LAK on r²SCAN geometries predicts that an O atom (of a hydroxyl; neighbours In at 2.19 Å (which has 6 O), In at 2.32 Å (5 O), In at 2.41 Å (6 O); H at 0.985 Å; 0.98 Å from the defect) at two interstitial H from a split H2 (charge 0; as one H on metal and a hydroxyl; the metals nearest to either H are Zn at 1.7 Å, Zn at 2.0 Å, In at 2.5 Å, In at 2.6 Å and In at 2.6 Å) in amorphous In-Ga-Zn oxide (In:Ga:Zn = 5:1:3) (remark: such values missed their lab check; a learned potential made the glass) has a ¹⁷O quadrupolar coupling constant C_Q of -5.20 MHz and an asymmetry parameter of the nuclear quadrupole interaction of 0.34. r2SCAN meta-GGA gives an O atom (bonded to 1 In and 3 Ga; to 1 In and 2 Ga without the defect; 2.63 Å from the defect) at interstitial H (charge -1; as H on metal; nearest metals Ga at 1.7 Å, Ga at 2.0 Å, In at 3.1 Å, In at 3.1 Å and In at 3.3 Å) in a-In-Ga-O (cation ratio In:Ga = 1:1) (remark: such values missed their lab check; a learned potential made the glass; usually not the lowest form at this charge) a ¹⁷O quadrupolar coupling constant C_Q of 2.06 MHz and an asymmetry parameter of the nuclear quadrupole interaction of 0.87.